First-principles data

At the DFT-r2SCAN level, RhSF (P2_1/c) shows a linear pressure coefficient of E_g of 2.0 meV/GPa, a computed change in band gap per unit volumetric strain of -0.24 eV, a computed V(∂E_g^dir/∂V) of 0.21 eV and a bulk modulus under hydrostatic loading of 117 GPa.

At the DFT-r2SCAN level, Y2MnS4 (Fd-3m) shows a linear pressure coefficient of E_g of -47.2 meV/GPa, a computed change in band gap per unit volumetric strain of 3.17 eV, a computed V(∂E_g^dir/∂V) of 3.17 eV, a volume scaling exponent of the magnetic moment of 0.06 and a bulk modulus under hydrostatic loading of 67.2 GPa.

At the DFT-r2SCAN level, RhGeTe (Pbca) shows a linear pressure coefficient of E_g of 0.6 meV/GPa, a computed change in band gap per unit volumetric strain of -0.08 eV, a computed V(∂E_g^dir/∂V) of 0.80 eV and a bulk modulus under hydrostatic loading of 118 GPa.

According to r2SCAN+U, TiW(PO4)3 (R3c) has a linear pressure coefficient of E_g of 26.7 meV/GPa, a computed change in band gap per unit volumetric strain of -1.69 eV, a computed V(∂E_g^dir/∂V) of -1.70 eV, a volume scaling exponent of the magnetic moment of -0.01 and a bulk modulus under hydrostatic loading of 63.4 GPa.